Calculated properties

formula & space group & case & theory & remark & Fe self-force constant along the softest principal axis [eV/Å²] & Fe self-force constant in the principal direction of intermediate stiffness [eV/Å²] & on-site force constant of Fe along the stiffest direction [eV/Å²] \\
\hline
ZnInGaO$_{4}$ & R3m & point defect Fe$_{\mathrm{Ga}}$, ordered cell, defect charge +1, 2S = 4 & r²SCAN & - & 21.9 & 21.9 & 25.4 \\
3C-SiC & F$\bar{4}$3m & point defect Fe$_{\mathrm{C}}$, charge state +2, 2 unpaired electrons, off-site Fe resembling a vacancy-interstitial pair & GGA-PBEsol & from a small supercell, whose images affect the defect strongly; rough, as it relaxed to another structure than r2SCAN's; that move may be an artifact of one k-point; rough, as its distortion may be an artifact of one k-point; sensitive to a small gap between the defect's levels & 15.0 & 21.8 & 22.5 \\
zinc-blende GaAs & F-43m & interstitial Fe, charge +1, 3 unpaired electrons & r²SCAN & - & 2.6 & 2.6 & 4.6 \\
baddeleyite-type HfO$_{2}$ & - & point defect Fe$_{\mathrm{Hf}}$, -1 charge state with 5 unpaired e⁻ & HSE06 & - & 10.9 & 12.7 & 13.6 \\